First-principles data

Within DFT-LDA, hexagonal molybdenum disilicide (remark: doubtful: it includes the strain energy of another functional's geometry) is found to have a ΔE_f of -0.5 eV per atom. In experiments on MoSi2 (I4/mmm), the formation enthalpy is -131.4 kJ/mol, or -0.454 eV/atom (298 K).
PdFePt3Ni3 (space group P-4m2) was studied in GGA-PBE, where its ΔE_f equals -0.1 eV per atom.
Within GGA-PBE, NaAlSiO4 (space group P63) (remark: doubtful: it includes the strain energy of another functional's geometry) is found to have a ΔE_f of -2.7 eV per atom. Experimentally, NaAlSiO4 (nepheline, P63) has a formation enthalpy of -2094.7 kJ/mol (298 K).
La2ZnSiO6 (space group P4/mmm, no. 123) was studied in SevenNet-l3i5 (machine-learned potential), where its ΔE_f equals -2.7 eV per atom.
ordered ZnS0.5Se0.5 (space group P63mc, no. 186) was studied in PBE+D3(BJ), where its ΔE_f equals -0.8 eV per atom.
TiWZrC2 (space group R3m, no. 160) was studied in SCAN (remark: doubtful: it includes the strain energy of another functional's geometry), where its ΔE_f equals -0.6 eV per atom.
lithium metasilicate (space group Cmc21, no. 36) was studied in GGA-PBEsol, where its ΔE_f equals -2.6 eV per atom. In experiments on it, the formation enthalpy is -1649.5 kJ/mol (orthorhombic, 298.15 K).
In2GaP2Sb (space group P3m1, no. 156) was studied in LAK (remark: doubtful: it includes the strain energy of another functional's geometry), where its ΔE_f equals -0.3 eV per atom.
Hf3Nb3Si2 (space group R32) was studied in r2SCAN meta-GGA (remark: doubtful: it includes the strain energy of another functional's geometry), where its ΔE_f equals -0.3 eV per atom.
Within LAK, NbW2MoS8 (space group Pmm2, no. 25) (remark: doubtful: it includes the strain energy of another functional's geometry) is found to have a ΔE_f of -0.9 eV per atom.
MgAl2ZrO6 (space group Imm2) was studied in PW91 (remark: doubtful: it includes the strain energy of another functional's geometry), where its ΔE_f equals -3.0 eV per atom.
WMo (space group Cmmm) was studied in AM05, where its ΔE_f equals 0.0 eV per atom.
Within rev-vdW-DF2, Cu2SBr2 (space group Pmmm) is found to have a ΔE_f of -0.3 eV per atom.
Hf3CN2 (space group Cmcm, no. 63) was studied in PET-OMat-S (machine-learned potential), where its ΔE_f equals -1.6 eV per atom.
Within DFT-LDA, Nb2TaCo3 (space group Cm, no. 8) (remark: doubtful: it includes the strain energy of another functional's geometry) is found to have a ΔE_f of -0.1 eV per atom.
GeSb2Se4 (space group I-4m2, no. 119) was studied in GGA-PBE, where its ΔE_f equals -0.1 eV per atom.
ordered CuS0.5Te0.5 (space group Cm, no. 8) was studied in MACE-MPA-0 (machine-learned potential) (remark: doubtful), where its ΔE_f equals -0.1 eV per atom.
ordered Mo0.5W0.5PBr (space group P-6m2, no. 187) was studied in DFT-LDA, where its ΔE_f equals -0.3 eV per atom.
Ta2Cu (space group P4/mmm, no. 123) was studied in GGA-PBE, where its ΔE_f equals 0.7 eV per atom.
Within vdW-DF-C09, La2YAl3O9 (space group P-3m1, no. 164) (remark: doubtful: it includes the strain energy of another functional's geometry) is found to have a ΔE_f of -3.6 eV per atom.
Fe9PtSn2 (space group Cmmm, no. 65) was studied in MACE-MPA-0 (machine-learned potential), where its ΔE_f equals 0.1 eV per atom.
Within revTPSS, wurtzite silicon carbide is found to have a ΔE_f of -0.4 eV per atom. In experiments on SiC (3C, F-43m), the formation enthalpy is -62.7 kJ/mol (298 K).
Within MACE-MPA-0 (machine-learned potential), MoSiC2 (space group R3m, no. 160) is found to have a ΔE_f of 0.1 eV per atom.
Sn3SiO8 (space group Cmmm) was studied in GGA-PBEsol, where its ΔE_f equals -2.0 eV per atom.
Within PBE+D3(BJ), AuGaF4 (space group Cmmm) is found to have a ΔE_f of -1.7 eV per atom.
Mn3NCl3 (space group Pm-3m, no. 221) was studied in GGA-PBEsol, where its ΔE_f equals -0.3 eV per atom.
Al4TiC4 (space group P-3m1, no. 164) was studied in SevenNet-l3i5 (machine-learned potential), where its ΔE_f equals -0.3 eV per atom.
ordered Mg0.5Cd0.5CuO2 (space group Pm, no. 6) was studied in r2SCAN meta-GGA, where its ΔE_f equals -1.3 eV per atom.
ordered WSe0.5Te1.5 (space group C2/m, no. 12) was studied in r²SCAN+rVV10 (remark: doubtful: it includes the strain energy of another functional's geometry), where its ΔE_f equals -0.2 eV per atom.
Within r2SCAN meta-GGA, Ti2V2Si3Pd (space group Pm, no. 6) (remark: doubtful: it includes the strain energy of another functional's geometry) is found to have a ΔE_f of -0.5 eV per atom.
Within GGA-PBEsol, TaVN2 (space group Imm2) (remark: doubtful: it includes the strain energy of another functional's geometry) is found to have a ΔE_f of -1.3 eV per atom.
Cs3Rb3O2Br2 (space group Fmmm) was studied in SevenNet-0+D3(BJ) (machine-learned potential), where its ΔE_f equals -1.4 eV per atom.